First-principles data

Ra3Cm2MoO9 [P-3m1] was studied in HSE06, where its calculated lowest direct bandgap equals 2.56 eV and its bandgap calculated with spin–orbit coupling (SOC) equals 2.08 eV.
NaBi3O2(PO4)2 [P1] was studied in HSE06, where its calculated lowest direct bandgap equals 4.70 eV, its bandgap calculated with spin–orbit coupling (SOC) equals 4.04 eV and its calculated smallest direct gap including spin–orbit coupling (SOC) equals 4.10 eV.
SrSnBr4 [P2/m] was studied in HSE06, where its calculated lowest direct bandgap equals 3.62 eV, its bandgap calculated with spin–orbit coupling (SOC) equals 3.26 eV and its calculated smallest direct gap including spin–orbit coupling (SOC) equals 3.54 eV.
Ba(AsF6)(BF4) [Pnma] was studied in HSE06, where its calculated lowest direct bandgap equals 8.15 eV and its bandgap calculated with spin–orbit coupling (SOC) equals 8.15 eV.
KAgReCl6 [P-31c] was studied in HSE06, where its calculated lowest direct bandgap equals 2.92 eV.
Within HSE06, DyMnO3 [Pnma] (remark: 4f levels left out) is found to have a calculated lowest direct bandgap of 1.91 eV.
Ce2U2O7 [Fd-3m] was studied in HSE06, where its calculated lowest direct bandgap equals 0.64 eV.
K2FeF6 [C2/m] was studied in r²SCAN+U, where its calculated lowest direct bandgap equals 0.71 eV.